Calculated properties

r2SCAN meta-GGA predicts that a Ga atom (neighbours O at 1.86, 1.87, 1.87 and 1.88 Å; nearest metal Ga at 3.04 Å; 2.17 Å from the defect) at an O vacancy holding one H (charge 0; as H on metal; the missing O was bonded to 3 Ga; nearest metals Ga at 1.7 Å, Ga at 1.9 Å, Ga at 2.2 Å, In at 3.1 Å and Ga at 3.4 Å) in amorphous In-Ga oxide (In:Ga = 1:5) (remark: not checked against measurements; a learned potential made the glass; this method's Ga and In couplings were 30 to 70% too small in two measured radicals; the isotropic part lacks core polarization; this form is never the stable one in HSE06) has an A_iso(⁶⁹Ga) of 43.0 MHz, a ⁶⁹Ga hyperfine tensor eigenvalue closest to zero of 42.5 MHz, a principal ⁶⁹Ga hyperfine coupling constant of intermediate magnitude of 43.1 MHz and a principal value of A(⁶⁹Ga) with the largest magnitude of 43.4 MHz. ωB97X-D3(BJ) gives gaseous SnH2Br (name: bromodihydridotin) a ZPE of 0.361 eV.